DFT results

the gas-phase dissociative electron attachment e⁻ + TiOF2 → TiF2⁻ + O / CCSD(T)//ωB97X-D3(BJ) (remark: not checked against measurements; some of this molecule's thresholds have a large triples correction) / thermochemical onset at 0 K 5.91 eV
the gas-phase dissociative ionization e⁻ + Ru(CO)2 → Ru(CO) + CO⁺ + 2 e⁻ / B2GP-PLYP-D3(BJ)//ωB97X-D3(BJ) (remark: not checked against measurements) / thermochemical onset at 0 K 16.11 eV
the gas-phase dissociative electron attachment e⁻ + B(allyl)Cl2 → BCl2⁻ + allyl / B2GP-PLYP-D3(BJ)//ωB97X-D3(BJ) (remark: not checked against measurements) / thermochemical onset at 0 K 2.55 eV
the gas-phase dissociative ionization e⁻ + SnMe2Br2 → SnMe2Br + Br⁺ + 2 e⁻ / CCSD(T)//ωB97X-D3(BJ) (remark: not checked against measurements) / thermochemical onset at 0 K 15.16 eV
gas-phase dissociative electron attachment e⁻ + Si(CH2tBu)F3 → SiF3⁻ + CH2tBu / r2SCAN-D4//ωB97X-D3(BJ) (remark: not checked against measurements) / thermochemical onset at 0 K 1.74 eV
O⁻ production by DEA to gas-phase MoO2H with Mo(O)H as the neutral fragment / CCSD(T)//ωB97X-D3(BJ) (remark: not checked against measurements; some of this molecule's thresholds have a large triples correction) / thermochemical onset at 0 K 5.18 eV
the gas-phase dissociative electron attachment e⁻ + SiCl3(StBu) → SiCl2(StBu) + Cl⁻ / PBE0-D3(BJ)//ωB97X-D3(BJ) (remark: not checked against measurements) / thermochemical onset at 0 K 0.96 eV
gas-phase ion-pair formation e⁻ + SnMe3(NH2) → SnMe3⁺ + NH2⁻ + e⁻ / CCSD(T)//ωB97X-D3(BJ) (remark: not checked against measurements) / thermochemical onset at 0 K 8.99 eV
dissociative (e,2e) reaction of gas-phase TiHF leading to neutral TiH and the F⁺ ion / CCSD(T)//ωB97X-D3(BJ) (remark: not checked against measurements) / thermochemical onset at 0 K 23.81 eV
the gas-phase ion-pair formation e⁻ + RuF2(CO) → RuF(CO)⁺ + F⁻ + e⁻ / ωB97M-V//ωB97X-D3(BJ) (remark: not checked against measurements; a ground state's spin is unsure) / thermochemical onset at 0 K 9.53 eV
dissociative electron attachment to gas-phase In(OH2) giving In⁻ + H2O / ωB97M-V//ωB97X-D3(BJ) (remark: not checked against measurements; an atom's spin-orbit lowering may be too small) / thermochemical onset at 0 K -0.12 eV
electron-impact fragmentation of W(CO)3(PH3) gas into the anion W(CO)3⁻ and the cation PH3⁺ / r2SCAN-D4//ωB97X-D3(BJ) (remark: not checked against measurements) / thermochemical onset at 0 K 9.37 eV
the gas-phase dissociative ionization e⁻ + Ni(MeCp)2 → Ni(MeCp) + MeCp⁺ + 2 e⁻ / r2SCAN-D4//ωB97X-D3(BJ) (remark: not checked against measurements; a ground state's spin is unsure) / thermochemical onset at 0 K 11.64 eV
the gas-phase ion-pair formation e⁻ + SiCpMe → SiCp⁺ + CH3⁻ + e⁻ / r2SCAN-D4//ωB97X-D3(BJ) (remark: not checked against measurements) / thermochemical onset at 0 K 7.92 eV
BH(SiH3)⁻ + H dissociation channel of electron attachment to an isolated BH2(SiH3) molecule / CCSD(T)//ωB97X-D3(BJ) (remark: not checked against measurements) / thermochemical onset at 0 K 3.29 eV
dissociative (e,2e) reaction of gas-phase CHF2CF2CHF2 leading to neutral CHF2CF2CHF and the F⁺ ion, parent molecule: 1,1,2,2,3,3-hexafluoropropane / ωB97M-V//ωB97X-D3(BJ) / thermochemical onset at 0 K 22.44 eV